DFT results

| crystal | symmetry | system | functional | result |
|---|---|---|---|---|
| Sn5ZnO6 | Pmm2 | two-dimensional crystal, 1L | PBE+D3(BJ) | average nearest-neighbour interatomic distance 2.143 angstrom; distance between the outermost atomic planes 2.523 angstrom; a 4.026 angstrom; unit-cell parameter b 10.98 angstrom |
| CaZn2Sb2 | P-3m1 | (11-20) surface, 8.8 Å film | PBE | IP 3.96 eV |